Calculated properties

formula & system & functional & mean net Bader charge of La [e] & mean net Bader charge of Hf [e] & mean net Bader charge of Zr [e] & mean net Bader charge of Gd [e] & mean net Bader charge of O [e] \\
\hline
monoclinic (P21/c) Hf0.5Zr0.5O2 with La on 6.25% and Gd on 6.25% of cation sites and compensating vacancies on 3.12% of O sites & σ = 0, single SQS configuration, Hf14Zr14La2Gd2O62 & r2SCAN+rVV10 & 2.14 & 2.71 & 2.67 & 2.20 & -1.36 \\